First-principles data

compound  space group  functional  result
Ca3ZnTe4  P-43m  r²SCAN+rVV10  hydrostatic piezoelectric coefficient d_h 0.0 pC/N; max. piezoelectric shear coefficient d_shear 29.95 pC/N; max. thickness-shear k² 9.0 %
Ga₃SiCN₃  #6  DFT-r2SCAN  hydrostatic piezoelectric coefficient d_h 0.465 pC/N; max. piezoelectric shear coefficient d_shear 3.0 pC/N; max. thickness-shear k² 1.5 %
gallium aluminum oxide (GaAl₃O₆)  #146  r²SCAN+U  hydrostatic piezoelectric coefficient d_h 0.4 pC/N; minimum principal piezoelectric strain coefficient for a field along the polar axis -0.2 pC/N; max. piezoelectric shear coefficient d_shear 1.5 pC/N; max. thickness-shear k² 0.2 %; sensor FOM (clamped thin film) 2.6 GV/m
Li₂CaGeO₄  #121  DFT-r2SCAN  hydrostatic piezoelectric coefficient d_h 0.0 pC/N; max. piezoelectric shear coefficient d_shear 39.9 pC/N; max. thickness-shear k² 22.2 %
Mg₄Se₃S  #160  r²SCAN+rVV10  hydrostatic piezoelectric coefficient d_h 0.1 pC/N; minimum principal piezoelectric strain coefficient for a field along the polar axis -2.8 pC/N; max. piezoelectric shear coefficient d_shear 9.8 pC/N; max. thickness-shear k² 4.2 %
chalcopyrite LiInTe2  I-42d  r²SCAN+rVV10  hydrostatic piezoelectric coefficient d_h 0.0 pC/N; max. piezoelectric shear coefficient d_shear 4.68 pC/N; max. thickness-shear k² 0.3 %
LaGeBO₅  #144  DFT-r2SCAN  hydrostatic piezoelectric coefficient d_h 0.8 pC/N; minimum principal piezoelectric strain coefficient for a field along the polar axis -1.0 pC/N; max. piezoelectric shear coefficient d_shear 4.5 pC/N; max. thickness-shear k² 1.1 %; sensor FOM (clamped thin film) 4.13 GV/m
B3 CaTe  -  r²SCAN+rVV10  hydrostatic piezoelectric coefficient d_h 0.0 pC/N; max. piezoelectric shear coefficient d_shear 37.21 pC/N; max. thickness-shear k² 14.1 %
lanthanum bismuth oxide (La₂Bi₄O₉)  #5  DFT-r2SCAN  hydrostatic piezoelectric coefficient d_h 6.2 pC/N; minimum principal piezoelectric strain coefficient for a field along the polar axis -2.5 pC/N; max. piezoelectric shear coefficient d_shear 56.4 pC/N; max. thickness-shear k² 16.6 %
Na₂ZnSiO₄  #7  r²SCAN+rVV10  hydrostatic piezoelectric coefficient d_h 2.8 pC/N; max. piezoelectric shear coefficient d_shear 21.9 pC/N; max. thickness-shear k² 20.4 %
hafnium nickel antimonide (Hf₃Ni₃Sb₄)  #220  DFT-r2SCAN  hydrostatic piezoelectric coefficient d_h 0.0 pC/N; max. piezoelectric shear coefficient d_shear 19.5 pC/N; max. thickness-shear k² 6.0 %
GaAlSb2  R3m  DFT-r2SCAN  hydrostatic piezoelectric coefficient d_h 0.0 pC/N; minimum principal piezoelectric strain coefficient for a field along the polar axis -1.1 pC/N; max. piezoelectric shear coefficient d_shear 4.4 pC/N; max. thickness-shear k² 0.6 %